Within r²SCAN+DMFT at 600 K with no U on the anions, Hf2 N3 Ti2 [#12] is found to have a DMFT optical spectral weight below 0.5 eV relative to band theory of 101 %, a T_vis of a 10 nm metal film from DMFT of 25 %, a solar absorptance αs of a planar surface (DMFT) of 44.3 %, an optical absorption coefficient α at λ = 5000 nm (DMFT) of 33.5 per μm, a reflectivity at 5000 nm (DMFT) of 90 % and an energy gap of the paramagnetic phase in the DMFT optical-response calculation of 0.0 eV.

Within r²SCAN+U, Li5Mn6O12 [P1] is found to have a density of 4.20 g/cc and a formation energy with respect to competing phases of 38 meV/atom.

Ca1 Gd2 O4 [#227] was studied in r2SCAN, where its modulus of rigidity (G) equals 46 GPa and its modulus of elasticity equals 122 GPa.

Ir7 Lu1 [#225] was studied in r2SCAN, where its formation energy per atom equals -0.30 eV/atom.

CdCN2 [R-3m] was studied in the Bethe-Salpeter equation for an X-ray absorption spectrum (on r²SCAN's bands), where its N K-edge XANES first-peak cross section (BSE) equals 2.15 Mb.

Ce1 O4 Sr2 [#55] was studied in HSE06, with a core hole and no reference, where its mean EB(O 1s) from core-hole HSE06 equals 525.86 eV.

Within r2SCAN, Co1 La4 Sn8 [#25] is found to have a density of 7.05 g/cc, a formation energy with respect to competing phases of 17 meV/atom, a cohesion energy of 4.23 eV/atom and a density of states at the Fermi energy of 0.40 per eV per atom.

Within r2SCAN, LaZnAl3 [I4mm] is found to have a magnetic moment of 0.00 μ_B/atom.

Ba2 O1 Te1 [#129] was studied in r2SCAN, where its theoretical smallest direct gap equals 2.20 eV. As measured, Ba2 O1 Te1 (P4/nmm) has an optical gap of 3.0 eV (approximate value).

H6 Na2 O6 Zr1 [#147] was studied in r²SCAN+rVV10, where its density equals 2.82 g/cc, its formation energy with respect to competing phases equals 11 meV/atom and its cohesion energy equals 4.41 eV/atom.

Within r²SCANh, N3 Rb1 [#123] is found to have a clamped-ion dielectric permittivity ε(∞) of 2.35, a lowest zone-centre optical mode frequency of 94 1/cm and a highest zone-centre vibrational frequency including the LO shift of 2256 1/cm.

Mg2 N3 Ta1 [#36] (temperature: 300, mass of: Ta, mass: 24.3) was studied in Boltzmann equation in r²SCAN+rVV10, with Ta's mass set to 24.3, where its relative coherence contribution to the lattice thermal conductivity at 300 K (BTE, r2SCAN, one element's mass changed) equals 0.69 %, its r2SCAN BTE 4ph share of heat-carrying phonon scattering at T = 300 K with mass substitution on one element equals 3.0 %, its phonon MFP at 50% κL accumulation at 300 K from the r2SCAN BTE with the atomic mass of one element modified equals 98.3 nm, its κL along a at 300 K (BTE, r2SCAN, one element's mass modified) equals 44.27 W/(m K), its r2SCAN lattice thermal conductivity κ_lat in the b direction at 300 K from the Boltzmann transport equation with one element's mass altered equals 48.47 W/(m K) and its c-axis lattice thermal conductivity at 300 K from the Boltzmann transport equation in r2SCAN with the atomic mass of one element altered equals 58.90 W/(m K).